Calculated properties

formula, system, theory, remark, surface stress component parallel to the 5.09 Å lattice vector (positive = tensile) [N/m], diagonal component of the surface stress tensor perpendicular to the 5.09 Å lattice vector (tension taken as positive) [N/m], magnitude of the surface stress fxy (x along the 5.09 Å cell edge) [N/m]
vacuum-separated HfO2 (010) slab containing 7 cation layers and constructed from the monoclinic structure (space group P21/c), bare surfaces, r2SCAN+rVV10, not checked against measurements, 1.06, 5.18, 0.34